AlB2P3 in P63mc, Ga substituting for B (site 2 of 2), 1 in 16 / r²SCAN / energy of substitution: 0.25 eV
Pd3AuCu in C2/c, (001) surface, 8.9 Å film / EAM (force field) / surface energy per unit area: 1.40 J m⁻²